First-principles data

At the r2SCAN level, an O atom (bonded to 1 In and 2 Ga; 2.87 Å from the defect) at interstitial H (charge -1; as H on metal; nearest metals Ga at 1.6 Å, Ga at 2.3 Å, In at 2.5 Å, Ga at 3.0 Å and Ga at 3.2 Å) in amorphous InGaZnO4 (cooled at 270 K/ps) (remark: such values missed their lab check; a learned potential made the glass; usually not the lowest form at this charge) shows a quadrupole coupling C_Q of ¹⁷O of 5.81 MHz and a field-gradient asymmetry η of 0.54.